Na(N2H4)2(BH4) in Cc
functional: r2SCAN shifted to the HSE06 gap
long-wavelength refractive index: 1.52
clamped-ion dielectric permittivity ε(∞): 2.32
refractive index at 589 nm: 1.54
optical birefringence (λ → ∞): 0.021
birefringence Δn at 589 nm: 0.021
Abbe number V_d: 56

CsLa3CBr6 in C2/m
functional: r2SCAN+rVV10 shifted to the HSE06 gap
long-wavelength refractive index: 2.56
clamped-ion dielectric permittivity ε(∞): 6.53
refractive index at 589 nm: 2.02
optical birefringence (λ → ∞): 0.544
birefringence Δn at 589 nm: 0.734
direct absorption edge (α = 1 μm⁻¹): 1.05 eV

RbBi(SeO4)2 in P-3
functional: r2SCAN shifted to the HSE06 gap + SOC
long-wavelength refractive index: 1.79
clamped-ion dielectric permittivity ε(∞): 3.22
refractive index at 589 nm: 1.84
optical birefringence (λ → ∞): 0.050
birefringence Δn at 589 nm: 0.055
Abbe number V_d: 25

Ba2InUS6 in P2_1/c
functional: r2SCAN+rVV10 shifted to the HSE06 gap
long-wavelength refractive index: 2.46
clamped-ion dielectric permittivity ε(∞): 6.05
refractive index at 589 nm: 2.63
optical birefringence (λ → ∞): 0.011
birefringence Δn at 589 nm: 0.014
direct absorption edge (α = 1 μm⁻¹): 2.88 eV

BiNb3(PO4)6 in R3
functional: r2SCAN shifted to the HSE06 gap
long-wavelength refractive index: 1.82
clamped-ion dielectric permittivity ε(∞): 3.33
refractive index at 589 nm: 1.88
optical birefringence (λ → ∞): 0.014
birefringence Δn at 589 nm: 0.016
Abbe number V_d: 21

La3Y2Ga3O12 in Ia-3d
functional: r2SCAN shifted to the HSE06 gap
long-wavelength refractive index: 1.91
clamped-ion dielectric permittivity ε(∞): 3.64
refractive index at 589 nm: 1.94
Abbe number V_d: 44
direct absorption edge (α = 1 μm⁻¹): 4.85 eV
computed optical absorption onset relative to E_g: 0.05 eV

CuCd2InS4 in I-42m
functional: r2SCAN shifted to the HSE06 gap
long-wavelength refractive index: 2.49
clamped-ion dielectric permittivity ε(∞): 6.21
refractive index at 589 nm: 2.64
optical birefringence (λ → ∞): 0.043
birefringence Δn at 589 nm: 0.110
direct absorption edge (α = 1 μm⁻¹): 1.51 eV

RbCeTeCl2 in Cmcm
functional: r2SCAN+rVV10 shifted to the HSE06 gap
long-wavelength refractive index: 1.97
clamped-ion dielectric permittivity ε(∞): 3.88
refractive index at 589 nm: 2.06
optical birefringence (λ → ∞): 0.219
birefringence Δn at 589 nm: 0.294
direct absorption edge (α = 1 μm⁻¹): 3.08 eV

AgBiSe2 in R-3m
functional: r2SCAN+rVV10 shifted to the HSE06 gap
long-wavelength refractive index: 3.09
clamped-ion dielectric permittivity ε(∞): 9.52
refractive index at 589 nm: 3.81
optical birefringence (λ → ∞): 0.005
birefringence Δn at 589 nm: 0.378
direct absorption edge (α = 1 μm⁻¹): 2.19 eV

C4H9Li2MoNO9 in C2/m
functional: r2SCAN+U+rVV10 shifted to the HSE06 gap
long-wavelength refractive index: 1.74
clamped-ion dielectric permittivity ε(∞): 3.01
refractive index at 589 nm: 1.76
optical birefringence (λ → ∞): 0.083
birefringence Δn at 589 nm: 0.092
Abbe number V_d: 35

P2S5 in C2/c
functional: r2SCAN+rVV10 shifted to the HSE06 gap
long-wavelength refractive index: 2.42
clamped-ion dielectric permittivity ε(∞): 5.87
refractive index at 589 nm: 2.60
optical birefringence (λ → ∞): 0.289
birefringence Δn at 589 nm: 0.334
direct absorption edge (α = 1 μm⁻¹): 2.68 eV

Cs2MoI4Cl2 in P-1
functional: r2SCAN+U+rVV10 shifted to the HSE06 gap
long-wavelength refractive index: 3.14
clamped-ion dielectric permittivity ε(∞): 9.88
refractive index at 589 nm: 1.94
optical birefringence (λ → ∞): 2.325
birefringence Δn at 589 nm: 0.872
direct absorption edge (α = 1 μm⁻¹): 0.42 eV